Formula & Symmetry & Functional & Remark & Enthalpy of formation [eV/atom] \\
\hline
Nb₃Co₄Ge₄ & Immm, orthorhombic & DFT-HSE06 & - & -0.20 \\
MgHf₃N & Pm3̄m, cubic & MS0 & - & -0.66 \\
BAl₄As₄Sb & I4̄m2, tetragonal & SCAN & - & -0.24 \\
BaAg2ZnSn & Imm2 & mBEEF & doubtful: it includes the strain energy of another functional's geometry & -0.37 \\